Q: What does r²SCAN give for diffusion of interstitial Sn in GeO2 in P42/mnm, #136 (rutile, q = +2) (remark: r2SCAN's barrier changed by -0.31 eV from the smaller supercell to the larger, so it may not be converged in the cell's size; In r2SCAN, at the highest saddle, a mostly filled level lies 0.25 eV above the host's conduction edge, so with that method's gap the defect may not hold this charge there)?
A: The ΔE_m for migration in the (0 0 1) plane is 3.03 eV and the three-dimensional diffusion barrier (upper limit) is 3.14 eV.

Task: estimate the r²SCAN result for diffusion of interstitial K in HfZrO4 in Pc, #7 (ordered ferroelectric, q = +1).
Answer: E_m along [0 0 1] 1.60 eV, (0 1 0) in-plane migration barrier (upper bound) 1.69 eV and three-dimensional diffusion barrier (upper limit) 2.42 eV

Q: What does HSE give for diffusion of interstitial Ni in BN (zinc-blende, q = 0) (remark: this method missed its lab check)?
A: The migration energy barrier for 3D percolation is 1.21 eV.

Task: estimate the r2SCAN on a learned potential's paths result for Mo migration by the interstitial mechanism in Mo2C in P-31m (path: the easiest).
Answer: migration energy barrier 0.81 eV

Q: What does RPA+ on r2SCAN's orbitals give for diffusion of interstitial K in Al2O3 (corundum, q = +1) (remark: this method missed its lab check)?
A: The ΔE_m for migration in the (0 0 1) plane is 2.73 eV.

Q: What does r²SCAN give for Na migration by the interstitial mechanism in Y2O3 in Ia-3 (bixbyite, charge +1)?
A: The migration energy (E_m) for three-dimensional transport is 1.11 eV.

Task: estimate the HSE result for diffusion of interstitial Mo in InP in F-43m, #216 (zinc-blende, q = +1, unpaired electrons: 5) (remark: The test that the top is a first-order saddle didn't settle).
Answer: migration energy (E_m) for three-dimensional transport 1.02 eV

Task: estimate the RPA+ on HSE06's orbitals result for diffusion of interstitial Li in Si2N2O (orthorhombic, q = +1) (remark: this method missed its lab check).
Answer: E_m along [0 0 1] 0.18 eV

Q: What does r²SCAN give for diffusion of interstitial Pd in ZrO2 (monoclinic, q = +2) (remark: this method missed its lab check)?
A: The ΔE_m for migration in the (1 0 0) plane is 3.51 eV.

Task: estimate the CCSD(T) embedded in RPA+ result for vacancy-assisted diffusion of substitutional Sc on Ga sites in GaN (wurtzite, q = -3) (remark: this method missed its lab check).
Answer: ΔE_m for migration in the (0 0 1) plane 2.31 eV

Q: What does HSE give for vacancy-assisted diffusion of substitutional Te on Si sites in Si (diamond-cubic, q = 0, unpaired electrons: 2) (remark: If the spin changes on the way, to 0 unpaired electrons, the barrier in r2SCAN could be as low as 1.95 eV; If the spin changes on the way, to 0 unpaired electrons, the barrier in HSE06 could be as low as 1.97 eV; this method missed its lab check)?
A: The migration energy barrier for 3D percolation is 2.17 eV.

Q: What does HSE give for vacancy-assisted diffusion of substitutional Ni on Ca sites in CaF2 in Fm-3m, #225 (fluorite-type, q = -2, unpaired electrons: 2)?
A: The migration energy (E_m) for three-dimensional transport is 1.51 eV and the highest saddle-point energy for solute jumps is 1.40 eV.

Q: What does r2SCAN on a learned potential's paths give for Ca vacancy diffusion in CsCl-type CaPd in Pm-3m, #221 (path: the easiest)?
A: The migration energy barrier is 0.46 eV.

Task: estimate the HSE result for Co migration by the interstitial mechanism in BAs in F-43m (zinc-blende, charge +1, unpaired electrons: 2).
Answer: migration energy (E_m) for three-dimensional transport 1.99 eV

Q: What does RPA+ on HSE06's orbitals give for diffusion of interstitial Be in AlN (wurtzite, q = +2) (remark: The lowest form's or the saddle's largest moves, in the smaller cell and then in HSE06, add up to over 0.8 Å, so HSE06's value is less sure; this method missed its lab check)?
A: The ΔE_m for migration in the (0 0 1) plane is 0.94 eV.

Task: estimate the r2SCAN on a learned potential's paths result for Cu migration by the interstitial mechanism in delafossite CuGaO2 in R-3m (charge: 1, path: the easiest).
Answer: migration energy barrier 0.09 eV

Task: estimate the r²SCAN result for diffusion of interstitial Na in ZnTe in F-43m, #216 (zinc-blende, q = +1).
Answer: migration energy (E_m) for three-dimensional transport 0.91 eV

Q: What does HSE06 on a learned potential's paths give for Zn vacancy diffusion in wurtzite-derived Zn3MoN4 (ion charge: 2, path: the easiest)?
A: The migration energy barrier is 1.25 eV.

Q: What does RPA+ on HSE06's orbitals give for diffusion of interstitial Cl in La2O3 (hexagonal, q = -1) (remark: In r2SCAN a form with the displaced host atom further from the guest, or the host further rearranged, lies up to 0.4 eV below the lowest compact form; this method missed its lab check)?
A: The ΔE_m for migration in the (0 0 1) plane is 1.11 eV.

Task: estimate the r²SCAN result for diffusion of interstitial C in Au in Fm-3m, #225 (fcc).
Answer: migration energy (E_m) for three-dimensional transport 0.54 eV

Task: estimate the HSE06 on a learned potential's paths result for La migration by the interstitial mechanism in LaV3O9 in P21/m (charge: 3, path: the easiest).
Answer: migration energy barrier 2.22 eV

Q: What does RPA+ on r2SCAN's orbitals give for diffusion of interstitial B in MgO (rock-salt, q = +3) (remark: this method missed its lab check)?
A: The migration energy barrier for 3D percolation is 2.60 eV.

Task: estimate the HSE result for diffusion of interstitial vanadium in C (diamond-cubic, q = 0, unpaired electrons: 1).
Answer: migration energy barrier for 3D percolation 1.85 eV

Q: What does r²SCAN give for Br migration by the interstitial mechanism in CdTe in F-43m (zinc-blende, charge -1)?
A: The migration energy (E_m) for three-dimensional transport is 0.73 eV.

Q: What does r²SCAN give for diffusion of interstitial Sb in ZnO in P63mc, #186 (wurtzite, q = +3) (remark: In r2SCAN a form with the displaced host atom further from the guest, or the host further rearranged, lies up to 0.3 eV below the lowest compact form)?
A: The ΔE_m for migration in the (0 0 1) plane is 0.95 eV and the three-dimensional diffusion barrier (upper limit) is 1.10 eV.

Q: What does HSE06 on a learned potential's paths give for Cd migration by the interstitial mechanism in Cd4TeSe3 in P-43m (charge: 2, path: the easiest)?
A: The migration energy barrier is 0.42 eV.

Q: What does r²SCAN give for diffusion of interstitial P in Ga2O3 in C2/m, #12 (β-phase, q = +3)?
A: The E_m along [0 1 0] is 1.97 eV, the (2 0 1) in-plane migration barrier (upper bound) is 2.92 eV and the three-dimensional diffusion barrier (upper limit) is 3.02 eV.

Task: estimate the HSE result for diffusion of interstitial Br in ZnSe in F-43m, #216 (zinc-blende, q = +1).
Answer: migration energy (E_m) for three-dimensional transport 0.68 eV

Task: estimate the r²SCAN result for diffusion of interstitial Ni in SiC in F-43m, #216 (3C, q = 0).
Answer: migration energy (E_m) for three-dimensional transport 2.40 eV

Task: estimate the r²SCAN result for diffusion of interstitial P in YOF (rhombohedral, q = -1) (remark: this method missed its lab check).
Answer: migration energy barrier for 3D percolation 1.10 eV

Task: estimate the HSE06 on a learned potential's paths result for O vacancy diffusion in wolframite-type ScTaO4 in P2/c, #13 (ion charge: -2, path: the easiest).
Answer: migration energy barrier 1.21 eV

Q: What does r2SCAN+rVV10 on a learned potential's paths give for S vacancy diffusion in InSbS3 in Pnma, #62 (ion charge: -2, path: the easiest)?
A: The migration energy barrier is 0.88 eV.